orthorhombic LiMgF3 [Cmcm]
functional: DFT-r2SCAN
D_calc: 3.02 g/cm^3
crystal binding energy relative to isolated atoms: 4.67 eV atom⁻¹